Simulation summary

baddeleyite (zirconia), Y–Mg complex (Y_Zr–Mg_Zr), charge 0, spin 1/2, about C1 symmetry, nucleus: O with 1 O at 1.32 Å, 1 Zr at 2.28 Å and 1 Y at 2.40 Å, 1.32 Å from the atom with the most spin
functional: r2SCAN on HSE06 geometries
remark: the sign means little, as η is near 1
quadrupole coupling eQVzz/h of ¹⁷O: -14.7 MHz